Task: estimate the RPBE result for a single Sn adatom at a B step (with a triangular microfacet) of Hf(0001) (remark: the same calculation in r2SCAN+rVV10 missed its lab check on barriers; the program warned about an electronic state).
Answer: diffusion barrier for hopping along the lower step edge 0.262 eV, E_hop for descent over the step (from the upper edge) 0.876 eV and descent saddle-point energy for the exchange mechanism, relative to the upper-edge adsorption site 0.190 eV

Task: estimate the RPBE result for a single W adatom at a close-packed step on vicinal Pt(100) (remark: the same calculation in r2SCAN+rVV10 missed its lab check on barriers; the adatom is metastable, as it's lower once it enters or rearranges the surface).
Answer: diffusion barrier for hopping along the lower step edge 1.099 eV, E_hop for descent over the step (from the upper edge) 2.090 eV and descent saddle-point energy for the exchange mechanism, relative to the upper-edge adsorption site 0.091 eV